DFT results

When [Ba(HO2)(H2O)8]⁺(aq) (capped square antiprismatic, singlet, ligand bound by 1 O, protonated at O; ligand, in any protonation state: peroxide) is calculated with B3LYP-D4/C-PCM with 12 explicit outer waters, the mean barium–ligand oxygen bond length is 2.793 angstrom, the average barium–water bond length is 2.914 angstrom, the number of solute–H···OH₂ hydrogen bonds to the outer waters is 15 and the H-bond count with outer waters (solute as acceptor) is 8.